DFT results

Formula; Symmetry; Case; lab value; Theory; Result
monoclinic cesium iron gallium sulfide Cs2FeGaS4; C2; -; -; LDA; "lattice constant a 7.184 Å; lattice constant b 11.74 Å; lattice constant c 5.617 Å; density 3.944 g/cm³; mean distance to the nearest neighbour 2.552 Å; β of the conventional cell 112.6 °"
rh-In2O3; -; -2% biaxial strain in the (0001) plane; "unstrained In2O3 (corundum type, R-3c): a = 5.49, c = 14.52 Å; unstrained In2O3 (rhombohedral, R-3c): density = 7.31 g/cm³"; PBE; "lattice constant a 5.469 Å; lattice constant c 15.07 Å; density 7.084 g/cm³; mean distance to the nearest neighbour 2.139 Å; shortest distance from In to its first shell of neighbours 2.139 Å; longest distance from In to its first shell of neighbours 2.273 Å"